According to r²SCAN, an O atom (neighbours Ga at 1.82 Å (which has 4 O), Zn at 1.95 Å (4 O), Zn at 1.99 Å (4 O); 2.77 Å from the defect) at an O vacancy (charge +2; the missing O was bonded to 1 In, 2 Ga and 1 Zn; nearest metals Zn at 2.3 Å, In at 2.6 Å, Ga at 2.8 Å, Ga at 2.9 Å and Ga at 3.1 Å) in amorphous In-Ga-Zn oxide (In:Ga:Zn = 1:3:6) (remark: not checked against measurements; a learned potential made the glass; without the cell's charged background, about 0.2 eV higher per unit of positive charge; with the core hole its sign may differ) has an initial-state O 1s core-level shift (CLS) from the mean O binding energy in the defect-free film of 0.14 eV and a ΔE_B(O 1s, initial state) with respect to the same site in the defect-free cell of -0.50 eV.

At the r²SCAN level, an O atom (bonded to 2 In and 1 Zn; 2.80 Å from the defect) at an O vacancy (charge +2; the missing O was bonded to 3 In; nearest metals In at 2.3 Å, In at 2.5 Å, In at 2.7 Å, In at 3.2 Å and Ga at 3.5 Å) in a-InGaZnO4 (cooling rate 270 K/ps) (remark: not checked against measurements; a learned potential made the glass; without the cell's charged background, about 0.2 eV higher per unit of positive charge; with the core hole its sign may differ) shows an initial-state O 1s core-level shift (CLS) from the mean O binding energy in the defect-free film of -0.78 eV and a ΔE_B(O 1s, initial state) with respect to the same site in the defect-free cell of -0.11 eV.

At the r²SCAN level, an O atom (bonded to 2 In and 1 Zn; 3.48 Å from the defect) at an O vacancy (charge 0; the missing O was bonded to 1 In and 3 Zn; nearest metals In at 1.7 Å, Zn at 2.0 Å, Zn at 2.3 Å, Zn at 2.5 Å and Zn at 3.4 Å) in amorphous 3:1:2 indium-gallium-zinc oxide (remark: not checked against measurements; a learned potential made the glass; it may ionize in a larger cell; with the core hole its sign may differ) shows an initial-state O 1s core-level shift (CLS) from the mean O binding energy in the defect-free film of 0.11 eV and a ΔE_B(O 1s, initial state) with respect to the same site in the defect-free cell of 0.00 eV.

According to r²SCAN, an O atom (bonded to 3 In and 1 Ga; 3.25 Å from the defect) at interstitial H (charge +1; as a hydroxyl; nearest metals Ga at 2.4 Å, In at 2.7 Å, In at 2.8 Å, Ga at 3.1 Å and Ga at 3.3 Å) in amorphous In-Ga oxide (In:Ga = 1:1) (remark: not checked against measurements; a learned potential made the glass; without the cell's charged background, about 0.2 eV higher per unit of positive charge; with the core hole its sign may differ) has an initial-state O 1s core-level shift (CLS) from the mean O binding energy in the defect-free film of 0.46 eV and a ΔE_B(O 1s, initial state) with respect to the same site in the defect-free cell of -0.10 eV.